Calculated properties

r2SCAN and r2SCAN+rVV10 run on BaMg₂BiSb (barium magnesium bismuth antimonide) (P3m1, trigonal) finished: high-frequency dielectric constant = 9.58, ionic dielectric constant = 5.51, optical index n = 3.09, refractive index anisotropy (Δn) = 0.003, sub-gap reflectivity R = 0.262, clamped-ion polarisability = 29.1 Å³ per formula unit
r2SCAN with spin–orbit coupling run on Cs₂ZrSe₃ (cesium zirconium selenide) (Cmcm, orthorhombic) finished: intrinsic electrical conductivity in the a direction divided by the relaxation time at 900 K = 1.9e-05 ×10¹⁸ per Ω m s, undoped conductivity σ along lattice vector b divided by scattering time τ at 900 K = 2.9e-05 ×10¹⁸ per Ω m s, intrinsic σ/τ along c at 900 K = 0.0013 ×10¹⁸ per Ω m s
r2SCAN meta-GGA run on Cu3 F2 O2 (P2₁/c, monoclinic), evaluated at temperature T = 300 K finished: κ_L = 3.9 W m-1 K-1, isotope-pure lattice thermal conductivity (LTC) = 3.9 W m-1 K-1, phonon thermal conductivity κ_ph in grains of size 100 nm = 2.8 W m-1 K-1, thermal diffusivity α (lattice only) = 1.3 mm²/s, C_V per unit volume = 3.00 MJ/(m³ K), heat-capacity-weighted anharmonic phonon linewidth as a percentage of frequency = 3.5
r2SCAN+rVV10 run on ScOI (C2/m), at 300 K finished: median mean free path Λ of thermal energy carriers = 11 nm, v_median of heat-carrying phonons = 2.2 km/s, median τ of heat-carrying phonons = 5.9 ps